{"compound": "Ti2MnCdC", "space_group": "I4/mmm, #139", "system": "at the lattice parameters of Sc2MnCdC", "method": "r²SCAN", "near-Fermi-level density of states (DOS, window half-width ≈ 0.4 eV) [states/eV per atom]": 0.847, "near-EF spin polarization [%]": 14.01, "highest spin magnetic moment among all atomic sites [μB]": 3.345}
{"compound": "SrHfN2O8", "space_group": "P-3, #147", "method": "PBEsol", "remark": "doubtful", "electron effective mass [m_e]": 3.69}
{"compound": "CoPtNi6", "space_group": "P-6m2, #187", "method": "r²SCAN", "magnetic moment [μB per atom]": 0.87}
{"compound": "KTlInF7", "space_group": "Imma, #74", "system": "ordered, space group Imm2, 0% unlike pairs", "method": "HSE06", "E_form [eV/atom]": -2.42}
{"compound": "Zr4C2AsSe", "space_group": "P-6m2, #187", "system": "at the lattice parameters of Ti4C2AsSe", "method": "HSE06", "near-Fermi-level density of states (DOS, window half-width ≈ 0.2 eV) [states/eV per atom]": 0.268}
{"compound": "Ca2TeSe2", "space_group": "I4/mmm, #139", "system": "at the lattice parameters of Ba2TeSe2", "method": "PBEsol", "absorption edge at α = 10 μm⁻¹ [eV]": 2.170, "reflectance at 589 nm [%]": 34.58, "refractive index at a wavelength of 589 nm": 3.816, "extinction coefficient κ (λ = 589 nm)": 0.371, "refractive index at a wavelength of 193 nm": 1.145, "extinction coefficient κ (λ = 193 nm)": 1.684}
{"compound": "Fe5Al3", "space_group": "Im-3m, #229", "system": "(001)-plane biaxial strain: +2%", "method": "MEAM (force field)", "strain energy [meV atom⁻¹]": 4.998, "mean in-plane stress σ∥ (positive = tensile) [GPa]": 3.269}
{"compound": "SrAgAs", "space_group": "Immm, #71", "method": "PET-MAD-S 1.6 (machine-learned potential)", "arithmetic mean of the Voigt and Reuss shear moduli [GPa]": 28.96, "aggregate Young's modulus Y (VRH) [GPa]": 72.73, "energy relative to the P-6m2 phase [meV atom⁻¹]": 100.9, "Poisson's ratio (Hill)": 0.256, "polycrystalline longitudinal sound velocity [km s⁻¹]": 3.863, "transverse wave speed cT in a polycrystalline solid [km s⁻¹]": 2.213}